Computed values

r²SCAN gives an O atom (bonded to 1 In, 1 Ga and 1 Zn; 2.98 Å from the defect) at an O vacancy with one H 2.7 Å away (charge -1; as H on metal; the missing O was bonded to 2 In and 2 Zn; the metals nearest to the vacant site are In at 1.7 Å, Zn at 1.9 Å, In at 2.0 Å, Zn at 2.7 Å and Ga at 3.6 Å) in a-InGaZnO (In:Ga:Zn = 5:1:6) (remark: not checked against measurements; a learned potential made the glass; it may ionize in a larger cell; metals trap two of the electrons, and in HSE06 such forms are almost never as stable as charge +1; without the cell's charged background, about 0.2 eV higher per unit of positive charge; with the core hole its sign may differ) an initial-state O 1s binding-energy shift (relative to its element's mean in the defect-free film) of 0.51 eV and an initial-state O 1s binding-energy shift (relative to the same atom without the defect) of 0.25 eV.

HSE06 on r2SCAN+rVV10 geometries predicts that t-phase (P42/nmc) HfO2 with Sr dopants on 3.12% of cation sites and both compensating (1.56%) and uncompensated (3.12%) vacancies on the O sublattice (stress-free, one quasi-random Hf31SrO61 cell) (remark: not checked against measurements; the tetragonal cell is distorted, and is tetragonal only on average) has a highest filled level relative to the polar Pca21 phase's (aligned at the anions) of 0.80 eV and a lowest empty level relative to the polar Pca21 phase's (aligned at the anions) of 0.20 eV.

r2SCAN-D4/SMD//B3LYP-D4 predicts that the aqueous cleavage of the Si-O bond of Si(CH3)(OH)2-OSiH3 (a cluster model of a low-k organosilicate) by H2O2 (keeping its O-O bond) (3 further explicit waters, etchant at 1 mol/L, associative path) (remark: this method missed its lab check) has a Gibbs energy of the reactant complex relative to the separated reactants (25 °C) of 13.1 kJ/mol, a Gibbs energy of the first intermediate relative to the separated reactants (adduct, 25 °C) of 84.6 kJ/mol, a Gibbs energy of the second intermediate relative to the separated reactants (adduct, 25 °C) of 77.3 kJ/mol, a Gibbs energy of the third transition state relative to the separated reactants (Si-O breaks, 25 °C) of 80.1 kJ/mol and a Gibbs energy of the product complex relative to the separated reactants (25 °C) of 32.5 kJ/mol.

LAK on r2SCAN geometries gives a Zn atom (neighbours O at 1.97, 1.98 and 2.00 Å; H at 1.68 Å; nearest metal Ga at 3.12 Å; 1.68 Å from the defect) at an O vacancy holding one H (charge +1; as H on metal; the missing O was bonded to 1 Ga and 3 Zn; nearest metals Zn at 1.7 Å, Zn at 2.1 Å, Zn at 2.2 Å, Ga at 3.0 Å and Zn at 3.4 Å) in amorphous Ga-Zn mixed oxide with a molar Ga-to-Zn ratio of 1:5 (remark: such values missed their lab check; a learned potential made the glass) a quadrupole coupling C_Q of ⁶⁷Zn of -3.9 MHz and a field-gradient asymmetry η of 0.65.